{"compound": "Ni-doped Σ5 (210)[001] symmetric tilt grain boundary in fcc Rh", "system": "substituted for Rh, areal solute concentration 6.19 atoms/nm²", "method": "r²SCAN + Landauer transport", "remark": "this method missed its lab check on pure metals' clean boundaries; the solute changed the boundary's structure; what a magnetic solute adds depends strongly on the functional; the functionals differ on the solute's moment; may not be converged", "specific resistance of one spin channel alone (spin up) [fΩ m²]": 0.922, "specific resistance of one spin channel alone (spin down) [fΩ m²]": 0.865}
{"compound": "Co-doped Σ5 (210)[001] symmetric tilt grain boundary in fcc Ir", "system": "substituted for Ir, areal solute concentration 6.05 atoms/nm²", "method": "PBEsol + Landauer transport", "remark": "the same calculation in r2SCAN missed its lab check on pure metals' clean boundaries; the functionals differ widely on the added resistance; what a magnetic solute adds depends strongly on the functional; may not be converged", "specific resistance of one spin channel alone (spin up) [fΩ m²]": 1.37, "specific resistance of one spin channel alone (spin down) [fΩ m²]": 1.17}
{"compound": "hcp-Ti (31-42) twin GB", "method": "PBEsol + Landauer transport", "remark": "the same calculation in r2SCAN missed its lab check; may depend on the cell's size; its magnetic state is unsure", "specific resistance of one spin channel alone (spin up) [fΩ m²]": 5.20, "specific resistance of one spin channel alone (spin down) [fΩ m²]": 5.20}
{"compound": "Co at the fcc Cu Σ13(510)[001] STGB", "system": "substituted for Cu, areal solute concentration 3.07 atoms/nm²", "method": "r²SCAN + Landauer transport", "remark": "this method missed its lab check on pure metals' clean boundaries; the functionals differ widely on the added resistance; what a magnetic solute adds depends strongly on the functional; may not be converged", "specific resistance of one spin channel alone (spin up) [fΩ m²]": 0.227, "specific resistance of one spin channel alone (spin down) [fΩ m²]": 0.311}